Computed values

crystal & space group & functional & remark & energy of mixing from Cs2Li3Br5 and Cs2Na3Br5 in the C2/m structure [meV/atom] \\
\hline
ordered Cs$_{0.4}$Na$_{0.4}$Li$_{0.2}$Br & C2/m, No. 12 & PET-OMat-S+D3(BJ) (machine-learned potential) & doubtful: the cell and its end members may not have kept one structure & 34.29 \\